When AlBN2 in P3m1, no. 156 (-4.5% (0001) biaxial strain) is calculated with PBE, the out-of-plane strain normal to (0001) is 1.266 %.
When MgZn4O5 in I-4m2, no. 119 (P = 5 GPa) is calculated with r²SCAN, the a-axis lattice constant is 3.200 Å, the unit-cell edge length c is 22.42 Å, the density is 5.293 g/cm^3, the mean nearest-neighbour (NN) spacing is 1.951 Å, the shortest Zn nearest-neighbour distance is 1.956 Å and the maximum first-shell bond length around zinc is 1.959 Å.
When SnIn2S2Te2 in I-4m2, no. 119 is calculated with LDA, the DOS near EF (about ±0.2 eV) is 0.269 states/eV per atom.
We ran r2SCAN+D3(BJ) on Ba2GeO4 in Pnma, no. 62 (P = 6 GPa) and found that its volume is 15.6 Å³ per atom.